Calculated properties

We ran r²SCAN on KCu$_2$Au$_3$ [P6/mmm, hexagonal] and found that its K$_0$ is 92 GPa.